Computed values

| Crystal | Space group | System | Functional | Remark | Result |
|---|---|---|---|---|---|
| TiRhCoSn | F-43m | (110) surface, 6.5 Å film | PBEsol | not the ground state | mean distance to the nearest neighbour 2.528 Å; distance between the film's outermost nuclei 4.863 Å; shortest distance between two atoms 2.436 Å |
| monoclinic Sc3NO3 | P21/m | (010) facet, film 6.3 angstroms in thickness | HSE06 | - | mean distance to the nearest neighbour 2.010 Å; distance between the film's outermost nuclei 5.232 Å; shortest distance between two atoms 1.974 Å |
| orthorhombic HfTa3Si2 | Fmm2 | (110) facet, film 6.6 angstroms in thickness | r²SCAN | - | mean distance to the nearest neighbour 2.621 Å; distance between the film's outermost nuclei 5.058 Å; shortest distance between two atoms 2.555 Å |
| orthorhombic Hf2TaNbGe2 | Immm | (001) facet, film 14.7 angstroms in thickness | r²SCAN | - | mean distance to the nearest neighbour 2.744 Å; distance between the film's outermost nuclei 12.01 Å; shortest distance between two atoms 2.724 Å |
| orthorhombic Ti3Mo2Pt | Cmmm | (010) facet, film 6.6 angstroms in thickness | r²SCAN | - | mean distance to the nearest neighbour 2.653 Å; distance between the film's outermost nuclei 4.492 Å; shortest distance between two atoms 2.632 Å |
| tetragonal Ir3Ni | I4/mmm | (100) facet, film 7.5 angstroms in thickness | r²SCAN | - | mean distance to the nearest neighbour 2.579 Å; distance between the film's outermost nuclei 5.520 Å; shortest distance between two atoms 2.537 Å |
| orthorhombic Y2PdAuAl4 | Amm2 | (010) facet, film 8.7 angstroms in thickness | r²SCAN | - | mean distance to the nearest neighbour 2.680 Å; distance between the film's outermost nuclei 6.736 Å; shortest distance between two atoms 2.562 Å |
| tetragonal Ca4YSe5 | I4/m | (100) facet, film 9.2 angstroms in thickness | r²SCAN | - | mean distance to the nearest neighbour 2.847 Å; distance between the film's outermost nuclei 8.624 Å; shortest distance between two atoms 2.742 Å |
| SrCaGe | P4/nmm | (100) surface, 12.2 Å film | r²SCAN | - | mean distance to the nearest neighbour 2.995 Å; distance between the film's outermost nuclei 10.75 Å; shortest distance between two atoms 2.856 Å |
| hexagonal Sc3Rh2In3 | P-62m | (10-10) facet, film 12.8 angstroms in thickness | r²SCAN | - | mean distance to the nearest neighbour 2.733 Å; distance between the film's outermost nuclei 11.42 Å; shortest distance between two atoms 2.544 Å |
| monoclinic CuInGa3 | P21/m | (010) facet, film 7.8 angstroms in thickness | r²SCAN | - | mean distance to the nearest neighbour 2.539 Å; distance between the film's outermost nuclei 6.354 Å; shortest distance between two atoms 2.426 Å |
| monoclinic Ga2AlAsTe3 | Cm | (010) facet, film 6.1 angstroms in thickness | HSE06 | - | mean distance to the nearest neighbour 2.493 Å; distance between the film's outermost nuclei 6.090 Å; shortest distance between two atoms 2.396 Å |
| trigonal Zr2TaSiC4 | P3m1 | (11-20) facet, film 8.5 angstroms in thickness | r²SCAN | - | mean distance to the nearest neighbour 2.006 Å; distance between the film's outermost nuclei 7.199 Å; shortest distance between two atoms 1.809 Å |
| orthorhombic Pt5Al | Cmmm | (010) facet, film 17.5 angstroms in thickness | r²SCAN | - | mean distance to the nearest neighbour 2.686 Å; distance between the film's outermost nuclei 15.41 Å; shortest distance between two atoms 2.626 Å |
| tetragonal BeAg2SnS4 | I-42m | (100) facet, film 5.2 angstroms in thickness | HSE06 | - | mean distance to the nearest neighbour 2.262 Å; distance between the film's outermost nuclei 4.638 Å; shortest distance between two atoms 2.129 Å |
| tetragonal Ti2NbSb | P4/mmm | (110) facet, film 7.3 angstroms in thickness | r²SCAN | - | mean distance to the nearest neighbour 2.781 Å; distance between the film's outermost nuclei 5.639 Å; shortest distance between two atoms 2.718 Å |
| trigonal In3SeF7 | P3m1 | 2D slab, layer number N = 1 | HSE06+D3 | - | mean distance to the nearest neighbour 2.166 Å; height between the outermost atoms 2.862 Å; lattice constant a 6.859 Å |
| rhombohedral CsO3Cl | R3m | (11-20) facet, film 12.7 angstroms in thickness | r²SCAN | - | mean distance to the nearest neighbour 1.824 Å; distance between the film's outermost nuclei 11.82 Å; shortest distance between two atoms 1.483 Å |
| tetragonal Ta2Nb | I4/mmm | (100) facet, film 9.8 angstroms in thickness | r²SCAN | - | mean distance to the nearest neighbour 2.778 Å; distance between the film's outermost nuclei 8.009 Å; shortest distance between two atoms 2.731 Å |
| ZrAgAl | P-62m | (10-10) surface, 17.6 Å film | r²SCAN | - | mean distance to the nearest neighbour 2.686 Å; distance between the film's outermost nuclei 16.11 Å; shortest distance between two atoms 2.581 Å |
| Ta7Cr6 | - | (10-11)-oriented slab, ca. 8 Å thick, outermost chromium exchanged for iron | PBEsol | - | mean distance to the nearest neighbour 2.493 Å; height between the outermost atoms 7.478 Å; distance from a replaced site to the nearest atom of the rest of the film 2.474 Å |
| tetragonal CoCu8 | I4/mmm | (110) facet, film 10.6 angstroms in thickness | r²SCAN | - | mean distance to the nearest neighbour 2.503 Å; distance between the film's outermost nuclei 8.852 Å; shortest distance between two atoms 2.484 Å |
| Nb6VPt | I4/mmm | (100) surface, 9.1 Å film | r²SCAN | - | mean distance to the nearest neighbour 2.702 Å; distance between the film's outermost nuclei 6.819 Å; shortest distance between two atoms 2.633 Å |
| rhombohedral Y5P4Sb | R-3m | (11-20) facet, film 8.0 angstroms in thickness | r²SCAN | - | mean distance to the nearest neighbour 2.756 Å; distance between the film's outermost nuclei 6.939 Å; shortest distance between two atoms 2.697 Å |